Simulation summary

At the LAK level, Ge<sub>2</sub>SiN<sub>4</sub> (space group P2<sub>1</sub>/m) (-1.5% biaxial strain in the (001) plane) shows a calculated band gap E<sub>g</sub> of 3.73 eV.